Calculated properties

We ran HSE06 ΔSCF on an O atom (bonded to 2 Si at 1.58 to 1.69 Å with an angle of 123°; 2.4 Å from the defect's centre; 6.1 Å into the amorphous SiO2 from the interface) at an O vacancy (charge +2; 4.9 Å into the amorphous SiO2 from the interface) in a stack of m-HfO₂(001) on a-SiO₂ (remark: atoms' shifts narrowly missed their lab check; one small model of the interface) and found that its O 1s BE shift vs. the same atom without the defect is 2.92 eV.